Calculated properties

## CuAu-ordered InGaSb2 (P-4m2), (100) surface
DFT-r2SCAN results
remark: on the GaSb side of (100), C next to Ga, O to Ga and Sb
energy of CO2's fragments side by side in r2SCAN: 1.05 eV

## TaGa (No. 123), (1 0 1) slab
DFT-r2SCAN results
remark: on (101), C nearest to Ga, O to Ga and Ta
energy of CO2's fragments side by side in r2SCAN: -0.78 eV

## Zr2GaN (No. 194), (10-10) slab
DFT-r2SCAN results
remark: on (10−10), C nearest to Ga, O to Ga and Zr
energy of CO2's fragments side by side in r2SCAN: -1.72 eV

## CaMg2Ni9 (No. 166), (02-21) slab
DFT-r2SCAN results
remark: on (02−21), C next to Ca and Ni, O to Ca, Mg and Ni
energy of CO2's fragments side by side in r2SCAN: -2.13 eV

## HfZnAl (No. 74), (0 1 1) slab
DFT-r2SCAN results
remark: on the Hf side of (011), next to Al and Hf
energy of CO2's fragments side by side in r2SCAN: -3.67 eV

## TlPb4Se5 (No. 139), (0 0 1) slab
DFT-r2SCAN results
remark: on the TlSe side of (001), C nearest to Tl, O to Se
energy of CO2's fragments side by side in r2SCAN: 3.15 eV

## ErAu2 (No. 139), (1 1 0) slab
DFT-r2SCAN results
remark: on (110), C next to Er, O to Au and Er
energy of CO2's fragments side by side in r2SCAN: 0.34 eV

## Ca2Ni21B6 (No. 225), (1 0 0) slab
DFT-r2SCAN results
remark: on (100), next to Ca and Ni
energy of CO2's fragments side by side in r2SCAN: -2.35 eV

## Fe3Sn7 (No. 229), (1 0 0) slab
DFT-r2SCAN results
remark: on (100), C next to Fe, O to Fe and Sn
energy of CO2's fragments side by side in r2SCAN: -0.79 eV

## In4PbBi4 (No. 87), (1 1 0) slab
DFT-r2SCAN results
remark: on (110), C nearest to Bi, O to In
energy of CO2's fragments side by side in r2SCAN: 0.95 eV

## NiPdSi (No. 189), (11-21) slab
DFT-r2SCAN results
remark: on the NiSi side of (11−21), C next to Ni, O to Ni and Si
energy of CO2's fragments side by side in r2SCAN: -1.53 eV